{"compound": "shorted FeCAP made of (001)-oriented Pca21 HfO2 and (111)-oriented, titanium-terminated TiN electrodes", "system": "8 cation planes thick, rock-salt TiN strained to fit the film, abrupt single-domain model, polarization counted from cubic fluorite, with 1/2 O removed for each outermost cation at its top interface, polarized away from the top interface", "method": "LDA on r2SCAN+rVV10 geometries", "remark": "not checked against measurements", "shift of the top interface's electron barrier from the stoichiometric interface's [eV]": 0.06}
{"compound": "polar o-phase (Pca21) Hf0.5Zr0.5O2 (111) layer between two grounded Pt (111) contacts", "system": "6 cation planes thick, ordered alloy, fcc Pt strained to fit the film, abrupt single-domain model, polarization counted from cubic fluorite, with 1/2 N added for each outermost cation at its top interface, polarized away from the top interface", "method": "r2SCAN+rVV10", "remark": "not checked against measurements; an electrode reconstructed; an electrode reconstructed in the reference capacitor", "shift of the top interface's electron barrier from the stoichiometric interface's [eV]": 0.45}
{"compound": "shorted FeCAP made of (001)-oriented Pca21 Hf0.5Zr0.5O2 and (111)-oriented, tantalum-terminated TaN electrodes", "system": "thickness 8 cation planes, ordered alloy, rock-salt TaN strained to the film's in-plane lattice, abrupt single-domain, P relative to the cubic fluorite reference, top interface reduced by 1/2 O per outermost cation, P oriented toward the top interface", "method": "RPBE on r2SCAN+rVV10 geometries", "remark": "not checked against measurements; an electrode reconstructed; an electrode reconstructed in the reference capacitor", "shift of the top interface's electron barrier from the stoichiometric interface's [eV]": -1.17}
{"compound": "shorted FeCAP made of (001)-oriented Pca21 Hf0.5Zr0.5O2 and (100)-oriented, oxygen-terminated RuO2 electrodes", "system": "8 cation planes thick, ordered alloy, rutile RuO2 strained to fit the film, abrupt single-domain model, polarization counted from cubic fluorite, with 1/2 N added for each outermost cation at its top interface, polarized away from the top interface", "method": "RPBE on r2SCAN+rVV10 geometries", "remark": "not checked against measurements; sensitive to spin; sensitive to spin in the reference capacitor; the reference film became distorted at an interface", "shift of the top interface's electron barrier from the stoichiometric interface's [eV]": -0.30}
{"compound": "polar Pca2_1 ZrO2(111) slab between the (0001) faces of two ruthenium electrodes shorted together", "system": "6 cation planes thick, hcp Ru strained to fit the film, abrupt single-domain model, polarization counted from cubic fluorite, with 1 O removed for each outermost cation at its top interface, polarized toward the top interface", "method": "RPBE on r2SCAN+rVV10 geometries", "remark": "not checked against measurements", "shift of the top interface's electron barrier from the stoichiometric interface's [eV]": -0.58}